Simulation summary

When double perovskite lanthanum magnesium titanate is calculated with r²SCAN, the net magnetization is 0.00 Bohr magnetons per atom. When Ag2P3 (C2/m) is calculated with r²SCAN, the G is 21 GPa and the elastic modulus (E) is 57 GPa.